1. bare (0001)-oriented ruthenium surface, Cl atom (in Cl3Ti; bonded to Ti, and to Ru of the surface; one of 2 alike) of the adsorbed product of the step TiCl4 → TiCl3* + Cl*, θ = 0.99 nm⁻²: PBEsol ΔSCF on r2SCAN+rVV10 geometries (remark: not checked against measurements; the product may have lower forms) core-level Cl 2p3/2 binding-energy shift (relative to Cl bonded to Ti in gaseous TiCl4, after adding the adsorbate-free surface's work function) -2.11 eV
2. pristine β-Si3N4(0001), Cl atom (bonded to H, and to Si of the surface) of intact adsorbed HCl, θ = 0.67 nm⁻²: PBEsol ΔSCF on r2SCAN+rVV10 geometries (remark: not checked against measurements; the surface is metastable, as it has a lower form; at best metastable, as a reacted form is lower) core-level Cl 2p3/2 binding-energy shift (relative to Cl bonded to H in gaseous HCl) 0.21 eV